Calculated properties

Formula, Symmetry, System, Functional, Energy of adsorption of CO from the Heyd–Scuseria–Ernzerhof (HSE06) functional [eV]
KNb₈O₁₄, "P2/m, monoclinic", (011) surface plane, the study of adsorption in HSE06 (starting from r2SCAN's structures), -0.93
layered perovskite distrontium titanate, -, "(001) surface plane, slab: large", the study of adsorption in HSE06 (starting from r2SCAN's structures), -0.83